Computed values

1. InGaZnO4 (amorphous), O atom (bonded to 1 In, 1 Ga and 2 Zn at 1.98 to 2.28 Å), pristine structure from quench run 2: r2SCAN with semicore states (remark: such values missed their lab check; a learned potential made the glass) quadrupole coupling C_Q of ¹⁷O -2.79 MHz